Computed values

When ScB3N4 [P-4m2] (at the lattice parameters of AlB3N4) is calculated with hybrid DFT (HSE06), the lowest zone-centre optic mode frequency (negative when imaginary) is -56.58 cm^-1.